DFT results

Q: What does r²SCAN+rVV10 give for Ca6TeSe5 in #12?
A: The hole mass (at 9° from [101]) is 0.65 m_e, the hole mass (along b) is 0.77 m_e and the hole mass (at 9° from [10−1]) is 0.78 m_e.

Task: estimate the r2SCAN result for GaZn2Ir4Ge in #123.
Answer: shear modulus 96.3 GPa, Young's modulus 256 GPa, Poisson ratio 0.33, density 15.9 g/cm³, hydrostatic bulk modulus 247 GPa and universal anisotropy index 0.00